Computed values

[r²SCAN ΔSCF on r²SCAN+rVV10 geometries] HfO₂(1̄11) (monoclinic, clean surface), surface O atom (bonded to 3 Hf, and to Hf of the adsorbate; 0.5 Å below the adsorbate-free surface's top heavy atom; one of 2 alike) beside the adsorbed product of the step Hf(NMe2)4 → Hf(NMe2)3* + NMe2*, 0.76 nm⁻² coverage (remark: its lab check passed, but had no case like this; the product may have lower forms): O 1s core-electron binding energy (CEBE) from the adsorbate-free substrate's vacuum level on a scale anchored to one measured line = 535.49 eV, binding energy offset of the oxygen 1s photoemission peak from the substrate's own peak = 0.00 eV, O 1s initial-state shift vs. the substrate line = 0.09 eV, final-state (screening) contribution to the O 1s binding energy shift from the substrate line = -0.09 eV
[PBEsol ΔSCF on r²SCAN+rVV10 geometries] SiO₂(101) (α-cristobalite, single SiOH: 4.9 nm⁻²), O atom (in C2H6AlO3; bonded to H and O; donating an H bond to O) of the adsorbed product of the step O-AlMe2* + O3 → O-AlMe(CH2-OOOH)* (earlier: AlMe3 monomer binds at O-H and loses Me as CH4), 0.61 nm⁻² coverage (remark: its lab check passed, but had no case like this; the product may have lower forms; less sure, as electrons probably drifted into a level that the hole pulls down): O 1s core-electron binding energy (CEBE) from the adsorbate-free substrate's vacuum level on a scale anchored to one measured line = 538.89 eV, binding energy offset of the oxygen 1s photoemission peak from the substrate's own peak = 0.94 eV
[HSE06 ΔSCF on r²SCAN+rVV10 geometries] OH-terminated amorphous Al₂O₃ (7.2 OH nm⁻²), surface O atom (bonded to 2 H and Al; donating an H bond to Cl; 0.1 Å below the adsorbate-free surface's top heavy atom) beside reacted SiMeCl3 (split into CH3Cl2Si (on O) and Cl (with no bond to the surface)), 0.90 nm⁻² coverage (remark: its lab check passed, but had no case like this; one small patch, and a learned potential made the glass; the surface is metastable, as it has a lower form; other products may be lower): O 1s core-electron binding energy (CEBE) from the adsorbate-free substrate's vacuum level on a scale anchored to one measured line = 539.42 eV, binding energy offset of the oxygen 1s photoemission peak from the substrate's own peak = 3.43 eV
[PBEsol ΔSCF on r²SCAN+rVV10 geometries] p(2×2) asymmetric-dimer reconstruction of clean Si(100), O atom (in ClMoO2; bonded to Mo) of the adsorbed product of the step MoO2Cl2 → MoO2Cl* + Cl*, 0.85 nm⁻² coverage (remark: its lab check passed, but had no case like this; the product may have lower forms; less sure, as electrons probably drifted into a level that the hole pulls down): O 1s core-electron binding energy (CEBE) from the adsorbate-free substrate's vacuum level on a scale anchored to one measured line = 535.79 eV